Computed values

| formula | space group | case | functional | remark | result |
|---|---|---|---|---|---|
| amorphous InGaZnO4 of low density (5.24 g/cm³) | - | In atom (bonded to 6 O; 2.82 Å from the defect) at interstitial H (charge -1; as a hydroxyl; nearest metals Ga at 2.5 Å, In at 2.6 Å, In at 2.8 Å, In at 2.8 Å and In at 3.1 Å) | r2SCAN | not checked against measurements; a learned potential made the glass; metals trap two of the electrons, and in HSE06 such forms are almost never as stable as charge +1; without the cell's charged background, about 0.2 eV higher per unit of positive charge; with the core hole its sign may differ | initial-state In 1s core-level binding energy shift relative to the In average in the defect-free film -0.38 eV; initial-state contribution to the In 1s binding energy shift, referenced to the same atom with no defect present 0.02 eV |
| isolated neutral P–Lu atom pair | - | most stable electronic state found, E = 0 for the dissociated atoms | scalar-relativistic PBE0 | not checked against measurements | pair interaction energy at an interatomic distance of 0.6 Å 816.8 eV; pair interaction energy at an interatomic distance of 0.7 Å 479.1 eV; pair interaction energy at an interatomic distance of 0.8 Å 297.0 eV; pair interaction energy at an interatomic distance of 0.9 Å 188.4 eV; pair interaction energy at an interatomic distance of 1 Å 119.6 eV; pair interaction energy at an interatomic distance of 1.1 Å 75.79 eV |
| dissociative electron capture by gaseous CF₂ClCF₂Cl to give CF₂Cl⁻ and CF₂Cl | - | parent molecule: 1,2-dichlorotetrafluoroethane | ωB97M-V//ωB97X-D3(BJ) | not checked against measurements | thermochemical reaction threshold ΔE(0 K) 1.76 eV |
| reaction cyclo[C(CHC)CHCHCHCH]* → CHCHCHC(CH)CHC* on Rh(111) precovered with 4.0 CO per nm² | - | cell cross-section 1.01 nm^2 | harmonic transition-state theory on RPBE//rev-vdW-DF2 | - | log10(kf/s⁻¹) at 200 °C 0.0; log10(kf/s⁻¹) at 300 °C 2.3; log10(kf/s⁻¹) at 400 °C 3.8; log10 kr (s⁻¹) for the reverse reaction at 300 °C 8.9 |
| orthorhombic Hf₀.₅Zr₀.₅O₂(100) slab supported on non-crystalline SiO₂ | - | Zr atom (bonded to 6 O at 2.00 to 2.73 Å; 1.8 Å from the defect's centre; 1.3 Å into the orthorhombic Hf0.5Zr0.5O2 from the interface) at an O vacancy (charge 0; 0.4 Å into the orthorhombic Hf0.5Zr0.5O2 from the interface) in a stack | r2SCAN ΔSCF on HSE06 geometries | atoms' shifts narrowly missed their lab check; one small model of the interface; the alloy is an ordered stand-in | ΔEB(Zr 3d) relative to the same atom in the defect-free system -1.10 eV |
| parallel vdW bilayer with the lower MoS₂ layer on AbA sites and the upper WS₂ layer on CaC sites | - | stacking sequence read from the bottom up, capital letters denote anions, lattice-matched by strain | HSE06 on r2SCAN+rVV10 geometries | not checked against measurements | calculated energy band gap 1.6 eV |
| CO adsorbate on Ir(111) | - | - | rev-vdW-DF2 | this method missed its lab check on binding energies | harmonic ΔG_ads at 200 °C, 10 Pa -1.01 eV; harmonic ΔG_ads at 300 °C, 10 Pa -0.77 eV; harmonic ΔG_ads at 400 °C, 10 Pa -0.54 eV |
| Ru₂Si₂Y | I4/mmm, no. 139 | - | TASK | not checked against measurements | ρ₀λ product along a (constant mean free path approximation) 16.1 ×10⁻¹⁶ Ω m²; ρλ along the c axis at constant λ 10.2 ×10⁻¹⁶ Ω m²; (ρ₀λ)_avg, average over transport directions, constant mean free path 13.5 ×10⁻¹⁶ Ω m² |
| zinc-blende BN | - | substitutional As impurity at the N site (As_N) | HSE06 | - | lowest stable charge state q 0.00 e |
| the aqueous oxidation of the Si-Ge bond of SiH(GeH3)(OH)-GeH3 (a cluster model of SiGe) by HO2⁻ | - | 3 further explicit waters, etchant at 1 mol/L, multistep oxidation | PBE0-D3(BJ)/SMD//B3LYP-D4 | this method missed its lab check | ΔG of the reactant complex vs. separated reactants (25 °C) -17.6 kJ mol⁻¹; Gibbs free energy of the first transition state (Si-O bond formation) relative to the separated reactants at 25 °C 24.8 kJ mol⁻¹; free energy ΔG of the reaction intermediate referenced to infinitely separated reactants (adduct, 25 °C) -0.2 kJ mol⁻¹; Gibbs free energy of TS2 (Ge–O bond formation, Si–Ge and O–O bond cleavage, H transfer) relative to the separated reactants at 25 °C 6.7 kJ mol⁻¹; Gibbs free energy of the product complex relative to the separated reactants at 25 °C -443.6 kJ mol⁻¹ |
| monoclinic HfO₂ | - | substitutional Al impurity at the Hf site paired with F at an interstitial site (Al_Hf–Fᵢ), charge -2, on the O site with 3 Hf at 2.04 to 2.14 Å, atom: O with 1 Al at 1.83 Å, 2 Hf at 2.06 to 2.07 Å and 1 F at 2.37 Å, 1.8 Å from the defect | r2SCAN | - | ground-state Bader charge of O -1.39 e; shift in the QTAIM atomic charge of O from its value in the defect-free crystal -0.10 e |
| Si(NHSiH₃)₂F-NHSiH₃(aq) | - | reactant state, dash marks the bond to be attacked | ωB97M-V/SMD//B3LYP-D4 | - | Wiberg bond index (WBI) for the Si-N bond to the departing group 0.79; IAO charge on the central Si atom 1.86 e; intrinsic atomic orbital (IAO) charge of the departing nitrogen -1.20 e; HOMO energy -10.020 eV; lowest unoccupied MO energy (orbital may be spatially diffuse) 0.860 eV |
| Ru(0001)-(2×2) with 0.25 ML of O in hcp sites | - | surface Ru atom (bonded to O and 9 Ru, and to Cl of the adsorbate; 1.1 Å below the adsorbate-free surface's top heavy atom) beside reacted SiMe2Cl2 (split into C2H6ClSi (on O and Ru) and Cl (on Ru)), adsorbate coverage of 0.99 per nm² | r2SCAN on r2SCAN+rVV10 geometries | other products may be lower | ground-state Bader charge of Ru 0.32 e; Bader charge on core-ionised Ru, counting the hole's positive charge 0.01 e |
| amorphous SiO₂ film surface with an areal OH density of 4.1/nm² | - | reaction O-H* + Hf(NMe2)4 → O-Hf(NMe2)3* + HNMe2 (Hf(NMe2)4 = tetrakis(dimethylamido)hafnium) at a full inhibitor layer of butanoic acid (bound by nPrCOOH + OH* → C4H7O2* + H2O; 3.4 per nm²), 1.45 nm² slab cell, gas phase at 10 Pa | transition-state theory on rev-vdW-DF2//r2SCAN+rVV10 | not checked against measurements; an unconfirmed saddle; one patch of a glass that a learned potential made; the slab has a lower form; with estimated vibrations | log10 of the net rate per site in s⁻¹ at 150 °C, for this reaction in the absence of competing ones -14.1; log10 of the net rate per site in s⁻¹ at 250 °C, for this reaction in the absence of competing ones -12.4; log10 of the net rate per site in s⁻¹ at 350 °C, for this reaction in the absence of competing ones -11.2 |
| OTi₃ | P3̄1c, no. 163 | r2SCAN-optimized geometry | LAK + Boltzmann transport with a constant relaxation time | the same calculation in r2SCAN missed its lab check on Hall coefficients for a constant mean free path; the mean Hall coefficient's sign depends on the scattering that is assumed; so anisotropic that a polycrystal's value can lie far from the mean | ordinary Hall coefficient for B ∥ a and ωcτ ≪ 1 at 295 K (RH < 0 for electrons) -4.09 ×10⁻¹⁰ m³/C; ordinary Hall coefficient R0 in the low-field limit (T = 295 K, H ∥ c, negative for electrons) 10.7 ×10⁻¹⁰ m³/C; direction-averaged initial slope dρ_H/dB of the ordinary Hall resistivity at 295 K (negative if electron-like) 0.842 ×10⁻¹⁰ m³/C |
| Si(100)-(2×1), with one F on each dimer atom | - | etch step (*Si)2SiF2 + F(g) → (*Si)SiF3 + *Si• (F• breaking the Si-Si back bond; once the site has reacted with 1 F2), 1.18 nm² cell | HSE06-D3(BJ)//r2SCAN+rVV10 with a CCSD(T) cluster correction | not checked against measurements; its electronic state is in doubt | energy of reaction, separated reactants to product -3.99 eV |
| bare (111) face of copper | - | reaction Hf(OtBu)4 → C16H35HfO4* + H* (by C-H scission; Hf(OtBu)4 = tetrakis(tert-butoxo)hafnium) at a full inhibitor layer of aniline (bound by aniline → C6H6N* + ½ H2; 5.4 per nm²), less one molecule per cell,, simulation cell cross-section 1.48 nm² | r2SCAN+rVV10 | not checked against measurements | ETS relative to the separated reactants 2.19 eV; reaction barrier from the adsorbed state 3.03 eV; shift of the transition-state energy by the inhibitor, inhibited less uninhibited surface, each at its best site 2.54 eV; energy of the adsorbed products relative to the separated reactants 1.71 eV |
| gaseous GaMe2(O2CH)⁺ | - | doublet, cation of: (formato)dimethylgallium | ωB97X-D3(BJ) | - | ∠O–Ga–O 67 ° |
| a free-standing (110) film of 8 cation layers cut from cubic (fluorite, Fm-3m) CeO2 | - | with 2 H2O taken up on each face per 42 Å² cell | r2SCAN on r2SCAN+rVV10 geometries | not checked against measurements | energy relative to the bulk cubic (fluorite, Fm-3m) phase and free H2O at 0 K 130.3 meV per cation |
| gaseous SnMeCl⁻ | - | doublet, anion of: chloro(methyl)tin | ωB97X-D3(BJ) | - | Sn–C interatomic distance 2.220 Å; Sn–Cl interatomic distance 2.517 Å; angle between the Sn–C and Sn–Cl bonds 91 ° |
| gaseous VS | - | name: vanadium monosulfide | PBE0-D3(BJ)//ωB97X-D3(BJ) | not checked against measurements; a ground state's spin is unsure | adiabatic electron affinity (AEA) 1.18 eV; anion VDE 1.22 eV |
| amorphous In-Ga-O with In:Ga = 1:5 | - | O atom (bonded to 3 Ga; 3.72 Å from the defect) at interstitial H (charge +1; as a hydroxyl; nearest metals Ga at 2.4 Å, Ga at 2.5 Å, In at 2.5 Å, Ga at 2.8 Å and Ga at 2.9 Å) | r2SCAN | not checked against measurements; a learned potential made the glass; without the cell's charged background, about 0.2 eV higher per unit of positive charge; with the core hole its sign may differ | initial-state O 1s core-level binding energy shift relative to the O average in the defect-free film -0.03 eV; initial-state contribution to the O 1s binding energy shift, referenced to the same atom with no defect present 0.16 eV |
| sinoite (N₂OSi₂) | - | vacancy on the N sublattice (V_N), total magnetic moment 0 μB for q = +3 and 1 μB for q = +2 | HISS | the same atoms are lower as another defect; one charge is never the lowest (negative U); such values missed their lab check | vertical photoluminescence energy for electron capture at charge +3 3.21 eV; E_abs for hole photoemission to the valence band from q = +3 (vertical) 4.22 eV |
| AlN:Ca,Ti (12.5 and 12.5 cat%, respectively), layered hexagonal structure with the layers fixed flat | - | fully relaxed, single Al₃₆Ca₆Ti₆N₄₈ SQS | r2SCAN | not checked against measurements | energy above the wurtzite phase 176.1 meV per formula unit |
| beta-Si3N4 | P63/m | P on Si's site next to a vacancy of Si, charge -3, Cs symmetry, local vibrational mode: the highest of 3 found about its light atoms, mainly a stretch of N-P | r2SCAN | further local modes may be missing | modal KE fraction (N neighbour, 1.50 Å from defect P) 0.79; fractional contribution of the defect's phosphorus atom to the kinetic energy of the mode 0.16 |
| amorphous Al₂O₃ bearing 7.2 fluorine atoms per square nanometer | - | surface O atom (bonded to 3 Al; 2.3 Å below the surface's top heavy atom) | r2SCAN+rVV10 | one small patch, and a learned potential made the glass; the surface is metastable, as it has a lower form | smallest bond length d(O–Al) 1.77 Å; maximum O–Al bond length 1.87 Å |
| Mo(110)-(2×1) with 0.5 ML of O in threefold hollow sites | - | C atom (bonded to 2 H, C and Ru) of intact adsorbed RuCpEt(CO)2, adsorbate coverage of 0.89 per nm² | RPBE ΔSCF on r2SCAN+rVV10 geometries | its lab check passed, but had no case like this | C 1s core-level binding energy relative to EF (calibrated against one experimental peak) 283.38 eV |
| Ga₂O₃ in the amorphous phase | - | Ga atom (bonded to 4 O; 3.79 Å from the defect) at an O vacancy holding one H (charge -1; as H on metal; the missing O was bonded to 3 Ga; nearest metals Ga at 1.8 Å, Ga at 1.9 Å, Ga at 2.4 Å, Ga at 3.3 Å and Ga at 3.6 Å) | r2SCAN | such values missed their lab check; a learned potential made the glass; metals trap two of the electrons, and in HSE06 such forms are almost never as stable as charge +1; the sign means little, as η is near 1 | C_Q (e²qQ/h) of ⁷¹Ga -18.5 MHz; EFG asymmetry parameter η 0.92 |
| Mg/Si co-substituted wurtzite AlN with cation-site fractions of 8.33% Mg and 8.33% Si | - | (0001) film, in-plane biaxial strain 0%, a single quasi-random Al₄₀Mg₄Si₄N₄₈ configuration | r2SCAN | not checked against measurements | lattice constant a 3.113 Å; lattice parameter c 4.990 Å |
| single O-for-Si substitution 5.1 Å under the mixed Si–Ti termination of Ti₅Si₃(0001) | - | relaxed O position: off-site | rev-vdW-DF2 | this method missed its lab check on pure metals | energy to replace one silicon atom with oxygen, using gaseous H₂O minus H₂ as the source and solid silicon as the sink 1.23 eV |
| MgF2(110) | - | reaction Mg(HCOO)* + F* → Mg vacancy + MgF(HCOO)(g) at a top Mg atom (originally bonded to 5 F), 1.58 nm² cell | r2SCAN+rVV10 | not checked against measurements | desorption energy of the etching product 6.14 eV |
| Hf-substituted perovskite SrTiO₃ (5 Hf on Ti sites per 8 formula units) | - | one quasi-random structure, cell and atomic positions fully optimized | HSE06 on r2SCAN+rVV10 geometries | not checked against measurements | excess energy over a mechanical mixture of 0.375 perovskite SrTiO₃ and 0.625 perovskite SrHfO₃ 62.6 meV per formula unit |